CH₃OH(ads) → CH₃(ads) + OH(ads) on Cp-precovered Ru(101̄5) (1.8 (Cp) per nm²), 1.69 nm² cell by RPBE//rev-vdW-DF2 (remark: the clean surface was searched harder than the layer; the clean surface's cell may differ in width) -> energy of the transition state less that on the clean surface, both relative to the gas 0.55 eV